Simulation summary

thermal ALD of Mo on Mo(110) from Mo(N(CH3)2)4, then NH3, doses: 10 Pa for 2 s then 100 Pa for 10 s, with 5 s purges | a mean-field microkinetic model on r²SCAN+rVV10//rev-vdW-DF2 (worse than guessing on published processes) (remark: this model missed its lab check; the model has no sink for the precursor's carbon, so any that stays limits growth; saturation is unsure, as dense layers rebuild the surface; no growth of Mo, with solid C favoured; that may be false, as this functional puts deposition too far uphill) | net growth per cycle (GPC) of Mo at 200 °C: 0.00 atoms/nm² | net growth per cycle (GPC) of Mo at 300 °C: 0.00 atoms/nm² | net growth per cycle (GPC) of Mo at 400 °C: 0.00 atoms/nm²